Formula; Symmetry; System; Method; Result
Ag1 Cu1 Sc4; P4/mmm; (1 1 0)-oriented surface, 9.1 Å slab; r²SCAN+D3(BJ); work function 3.32 eV
Ag5 Pt4; I4/mmm; neutral V_Pt center, 27-atom simulation cell, Ag-rich chemical potentials; PET-MAD-S 1.6 (machine-learned potential); energy of formation 0.96 eV